When the (100) surface plane of MnP-type nickel monogermanide (film 10.6 angstroms in thickness) is calculated with DFT-PBEsol, the electronic DOS in a window of about ±0.2 eV centered on the Fermi energy is 0.452 states/eV per atom.
When the (11-20) surface of 6R-CaSi2 (space group R-3m) (7.7 Å film) is calculated with PW91, the electronic DOS in a window of about ±0.2 eV centered on the Fermi energy is 0.307 states/eV per atom.
When the (10-10) surface plane of trigonal Nb2CN (space group P-3m1) (film 7.8 angstroms in thickness) is calculated with DFT-PBEsol, the electronic DOS in a window of about ±0.2 eV centered on the Fermi energy is 0.482 states/eV per atom.
When the (100) surface plane of monoclinic AgAu3Pd2 (space group C2/m) (film 4.6 angstroms in thickness) is calculated with DFT (LDA), the electronic DOS in a window of about ±0.2 eV centered on the Fermi energy is 0.589 states/eV per atom.
We ran DFT (LDA) on Cu (space group Fm-3m) and found that its electronic DOS in a window of about ±0.2 eV centered on the Fermi energy is 0.288 states/eV per atom and its average electron speed at the Fermi level is 11.11 10⁵ m/s.
When the (001) surface plane of monoclinic ZnCuS4 (space group P21/c) (film 8.9 angstroms in thickness) is calculated with DFT-PBEsol, the electronic DOS in a window of about ±0.2 eV centered on the Fermi energy is 0.428 states/eV per atom.
When the (110) surface plane of tetragonal Al2NiRu (space group P4/mmm) (film 8.4 angstroms in thickness) is calculated with DFT-r2SCAN, the electronic DOS in a window of about ±0.2 eV centered on the Fermi energy is 0.489 states/eV per atom.
When the (001) surface plane of bct indium metal (film 20.2 angstroms in thickness) is calculated with WC (remark: doubtful), the electronic DOS in a window of about ±0.2 eV centered on the Fermi energy is 0.433 states/eV per atom.
We ran DFT-PBE on the (110) surface plane of tetragonal Ni2Fe (space group I4/mmm) (film 5.3 angstroms in thickness) and found that its electronic DOS in a window of about ±0.2 eV centered on the Fermi energy is 1.177 states/eV per atom and its max. atomic spin moment ms is 2.992 Bohr magnetons.
We ran DFT-PBE on the (001) surface plane of monoclinic Al3Rh2Ir (space group C2/m) (film 19.0 angstroms in thickness) and found that its electronic DOS in a window of about ±0.2 eV centered on the Fermi energy is 0.260 states/eV per atom.
We ran DFT-PBEsol on the (100) surface plane of monoclinic W2TaSi6 (space group C2/m) (film 4.0 angstroms in thickness) and found that its electronic DOS in a window of about ±0.2 eV centered on the Fermi energy is 0.918 states/eV per atom.
We ran DFT-PBE on the (110) surface plane of beta-brass (ZnCu) (film 4.2 angstroms in thickness) and found that its electronic DOS in a window of about ±0.2 eV centered on the Fermi energy is 0.508 states/eV per atom.
When the (10-10) surface plane of hexagonal PbCdCa (space group P-62m) (film 6.7 angstroms in thickness) is calculated with DFT-PBEsol, the electronic DOS in a window of about ±0.2 eV centered on the Fermi energy is 0.657 states/eV per atom.
We ran DFT-PBE on the (101) surface plane of tetragonal In2Ni (space group I4/mcm) (film 6.3 angstroms in thickness) (remark: doubtful) and found that its electronic DOS in a window of about ±0.2 eV centered on the Fermi energy is 0.620 states/eV per atom.
When the (11-20) surface of ZrWC2 (space group P-6m2) (7.7 Å film) is calculated with DFT-PBEsol, the electronic DOS in a window of about ±0.2 eV centered on the Fermi energy is 0.656 states/eV per atom.
We ran DFT-PBE on the (0001) surface of CoCu2 (space group P-3m1) (12.7 Å film) and found that its electronic DOS in a window of about ±0.2 eV centered on the Fermi energy is 0.863 states/eV per atom, its spin polarisation near the Fermi level is -59.58 % and its max. atomic spin moment ms is 1.614 Bohr magnetons.
When a film, in (100) orientation, of NbSiAs (approximately 10 Å thick, with Ge on the outermost As sites) is calculated with DFT-PBE, the electronic DOS in a window of about ±0.2 eV centered on the Fermi energy is 0.549 states/eV per atom.
When a film, in (001) orientation, of Cu5Au (~13 Å slab cut parallel to {111} of the cubic parent structure, with Ni occupying the outermost Cu sites) is calculated with DFT-PBE, the electronic DOS in a window of about ±0.2 eV centered on the Fermi energy is 0.996 states/eV per atom, the spin polarisation near the Fermi level is -63.78 % and the max. atomic spin moment ms is 0.619 Bohr magnetons.
When the (010) surface plane of orthorhombic molybdenum diphosphide (space group Cmc21) (film 11.1 angstroms in thickness) is calculated with DFT-PBE, the electronic DOS in a window of about ±0.2 eV centered on the Fermi energy is 0.254 states/eV per atom.
When the (11-20) surface plane of rhombohedral Zr2Hf2CN3 (space group R3m) (film 4.8 angstroms in thickness) is calculated with DFT-PBEsol, the electronic DOS in a window of about ±0.2 eV centered on the Fermi energy is 0.549 states/eV per atom.
We ran DFT-PBE on the (100) surface plane of tetragonal PbSi2Ge3 (space group I-4m2) (film 6.2 angstroms in thickness) and found that its electronic DOS in a window of about ±0.2 eV centered on the Fermi energy is 0.255 states/eV per atom.
When tetragonal cupric selenide (space group P4/nmm) is calculated with DFT (LDA), the electronic DOS in a window of about ±0.2 eV centered on the Fermi energy is 0.670 states/eV per atom.
We ran DFT-PBE on the (100) surface of TaWSi4 (space group C2/m) (12.0 Å film) and found that its electronic DOS in a window of about ±0.2 eV centered on the Fermi energy is 0.504 states/eV per atom.
When rhombohedral Ta2CAl (space group R-3m) is calculated with DFT-PBE, the electronic DOS in a window of about ±0.2 eV centered on the Fermi energy is 0.648 states/eV per atom and the average electron speed at the Fermi level is 4.090 10⁵ m/s.